First-principles data

| Compound | Space group | Case | Method | Remark | Result |
|---|---|---|---|---|---|
| amorphous oxide of In and Ga in the atomic ratio 1:2 | - | O atom (bonded to 1 In and 2 Ga at 1.82 to 2.07 Å), no defects, quench #8 | r2SCAN | such values missed their lab check; a learned potential made the glass | nuclear quadrupole coupling constant C_Q of ¹⁷O 5.56 MHz; quadrupole asymmetry parameter η 0.23 |
| monoclinic HfO2 | - | Zr replacing Hf next to Zr replacing Hf (Zr_Hf–Zr_Hf), charge -1, spin 1/2, about C1 symmetry, nucleus: Zr with 7 O at 2.10 to 2.27 Å, part of the defect, 3.29 Å from the atom with the most spin | DD-PBE0 on HSE06 geometries | - | Voronoi spin population of the atom 0.236 electrons |
| α-Al2O3(0001) (hydroxylated, bridging OH: 15.3 nm⁻²) | - | band of the antisymmetric C-H stretch of CH3 bonded to O (4 modes per cell) at the reacting site after the step O-H* + SiPh(OMe)3 → O-SiPh(OMe)2* + MeOH, cell area 1.4 nm² | rev-vdW-DF2 | such values missed their lab check in r2SCAN+rVV10; the product may have lower forms | ω_harm (intensity-weighted mean) 2983 cm⁻¹ |
| gas-phase reaction Si(CH3)3(OCH3) + CH3OH → Si(CH3)2(OCH3)2 + CH4 | - | - | transition-state theory with Eckart tunneling on ωB97M-V//ωB97X-D3(BJ) | this method missed its lab check on rates | log10 of the reaction efficiency k/k_coll at 100 °C in the high-pressure limit -28.4; log10 of the reaction efficiency k/k_coll at 200 °C in the high-pressure limit -23.7; log10 of the reaction efficiency k/k_coll at 300 °C in the high-pressure limit -20.6; log10 of the reaction efficiency k/k_coll at 400 °C in the high-pressure limit -18.3 |
| Si–O bond cleavage in Si(C2H5)(CH3)2-OSiH3 (silylated oxide or low-k film cluster model) by HF2⁻ in aqueous solution | - | associative attack at 1 molar etchant, with 3 more water molecules included explicitly | ωB97M-V/SMD//B3LYP-D4 | this method missed its lab check | Gibbs free energy of the reactant complex relative to the separated reactants at 25 °C 26.0 kJ mol⁻¹; ΔG‡(TS1) vs. separated reactants (Si–F formation, 25 °C) 86.1 kJ mol⁻¹; Gibbs energy of the addition intermediate at 25 °C measured from the isolated reactants 76.6 kJ mol⁻¹; ΔG(separated reactants → TS2) for Si–O bond cleavage with transfer of hydrogen at 25 °C 79.4 kJ mol⁻¹; free energy of the product complex with respect to the isolated reactants at 25 °C 25.1 kJ mol⁻¹ |
| amorphous oxide of In and Zn in the atomic ratio 1:2 | - | O atom (bonded to 2 In and 2 Zn at 1.94 to 2.18 Å), no defects, quench #7 | HSE06 on r2SCAN geometries | such values missed their lab check; a learned potential made the glass | nuclear quadrupole coupling constant C_Q of ¹⁷O -2.19 MHz |
| interstitial Si near the interface of HfO2/SiO2 on Si(001) | - | 2.6 Å into the amorphous SiO2 from interface 1, the upper (001) face of Si against SiO2, bonded to 2 O at charge +2, bonded to 1 O + 2 Si at charge -2 | HSE06 | one site in one model; the defect moves or rebonds away from this site | total spin moment in charge state 0 0.00 μ_B; nearest-neighbour distance of the Si atom (Si–O), q = 0 1.631 Å; IAO partial charge on Si (charge state 0) 0.90 e |
| wurtzite AlN | P63mc | C on N's site next to Sc on Al's site, charge 0, spin 1/2, about C3v symmetry, nucleus: Al with 3 N at 1.88 to 1.90 Å and 1 C at 1.95 Å, 1.95 Å from the atom with the most spin, mean of 3 alike | HSE06 | the isotropic part lacks core polarization | ²⁷Al principal hyperfine constant Aii (smallest in magnitude) -22.7 MHz; intermediate-magnitude principal component of A(²⁷Al) -27.4 MHz; largest-magnitude principal value of the ²⁷Al hyperfine tensor -28.5 MHz |
| amorphous In-Ga-Zn oxide (In:Ga:Zn = 2:3:1) | - | O atom (bonded to 2 In, 1 Ga and 1 Zn; 3.49 Å from the defect) at an O vacancy holding one H (charge +1; as H on metal; the missing O was bonded to 2 Ga and 1 Zn; nearest metals Ga at 1.7 Å, Ga at 1.7 Å, Zn at 2.6 Å, Ga at 3.5 Å and Zn at 3.5 Å) | HSE06 on r2SCAN geometries | such values missed their lab check; a learned potential made the glass; includes a lasting rearrangement of the glass | nuclear quadrupole coupling constant C_Q of ¹⁷O -0.84 MHz |
| TiN(111) surface with a complete O layer in place of the next N layer and H on a third of the O atoms | - | band of the antisymmetric Ti-O stretch of OH bonded to three Ti (8 modes per cell), cell area 0.9 nm² | r2SCAN+rVV10 | such values missed their lab check in r2SCAN+rVV10; an idealized termination | ω_harm (intensity-weighted mean) 351 cm⁻¹; vibrational wavenumber in the harmonic approximation with hydrogen exchanged for deuterium 332 cm⁻¹ |
| Pd in place of one Si atom 5.1 Å below the Si-terminated PtSi(011) surface | - | axes b < a < c | rev-vdW-DF2 | this method missed its lab check on pure metals | E_sub (Pd replacing Si, solid Pd and Si as references) 0.94 eV |
| cubic N1 V1 | Fm-3m | under [100] uniaxial tensile stress | r2SCAN | in r2SCAN the structure is unstable, or nearly so, even before it's strained; run without spin, though a magnetic state lies lower at the highest stress | elastic strain energy per atom under a tensile strain of 15% 185.6 meV/atom; elastic strain energy per atom under a tensile strain of 17.5% 227.7 meV/atom; elastic strain energy per atom under a tensile strain of 20% 268.5 meV/atom |
| HfSiO4 | I41/amd | F on O's site next to Ti on Hf's site, charge -1, spin 1, about Cs symmetry, nucleus: Si with 4 O at 1.60 to 1.63 Å, 3.51 Å from the atom with the most spin | HSE06 | the isotropic part lacks core polarization | eigenvalue of A(²⁹Si) closest to zero -2.65 MHz; median-magnitude eigenvalue of A(²⁹Si) -3.38 MHz; ²⁹Si principal hyperfine coupling constant of largest magnitude -4.10 MHz |
| monoclinic Ga1 In1 O4 Zn1 | P2/m | W replacing In next to Sn replacing In (W_In–Sn_In), with cation order, pair on In (6×O, ⟨d⟩ = 2.19 Å) and In (6×O, ⟨d⟩ = 2.19 Å), m = 1 μB (q = +3), 2 μB (q = +2), metastable structure for q = +3 | HSE06 | the pair isn't bound at some charges | generalized coordinate change ΔQ, charge states +3/+2 2.27 amu^½ Å; maximum displacement of any atom between the q = +3 and q = +2 geometries 0.15 Å |
| cubic Al1 Sc1 | Pm-3m | Re diffusion by exchange with a vacancy, starting from Re_Sc + V_Sc, lowest-energy pair with Re moved to the Al site | r2SCAN | not checked against measurements; activation energies built on it missed their lab check | 3D migration barrier 2.21 eV; energy of the highest solute–vacancy exchange transition state above the lowest-energy solute–vacancy pair 2.21 eV |
| gas-phase adduct of Al(C2H5)F2 with HF preceding protonolysis to AlF3 and C2H6 | - | total electron spin 0 | PW6B95-D3(BJ)//ωB97X-D3(BJ) | not checked against measurements | ΔH(298 K) relative to separated reactants -52.4 kJ mol⁻¹ |